Computed values

At the r2SCAN meta-GGA level, Cu₃AsSe₄ (P4̄3m, no. 215) shows a phonon energy below which half of the resistivity at 77 K lies of 9.0 meV.
According to PBEsol + SOC, trigonal IrTe₂ has a phonon energy below which half of the resistivity at 77 K lies of 9.5 meV.
At the PBEsol + SOC level, the Sr-Au-Cd compound SrAu₄Cd₂ (I4/mmm, no. 139) shows a phonon energy below which half of the resistivity at 77 K lies of 7.1 meV.
At the r2SCAN meta-GGA level, the Hf-Nb compound HfNb₁₅ (Pm3̄m, no. 221) shows a phonon energy below which half of the resistivity at 77 K lies of 11 meV.
According to r2SCAN meta-GGA, Y5Al3C4 (P4/mbm) has a phonon energy below which half of the resistivity at 77 K lies of 18 meV.
According to r2SCAN meta-GGA, Sc₃Sb₂Te (Immm, no. 71) has a phonon energy below which half of the resistivity at 77 K lies of 20 meV.
According to r2SCAN meta-GGA, the Tb-Mg-Ir compound Tb₄MgIr (F4̄3m, no. 216) has a phonon energy below which half of the resistivity at 77 K lies of 7.0 meV.
At the r2SCAN meta-GGA level, HfVSi (hafnium vanadium silicide) (P4/nmm, no. 129) shows a phonon energy below which half of the resistivity at 77 K lies of 17 meV.